Simulation summary

Calculations on W<sub>4</sub>Mo<sub>2</sub>Ir<sub>3</sub>Ag<sub>3</sub> [Pm, no. 6] with DFT (r2SCAN) yield a D(E) averaged from about 0.4 eV below to about 0.4 eV above E<sub>F</sub> of 0.616 states/eV per atom.